DFT results

Au2ZnGa2 (P63/mmc)
functional: a learned potential
height above the crystal of the lowest other structure that a search finds, as a learned potential, and not DFT, relaxes both: 1 meV per atom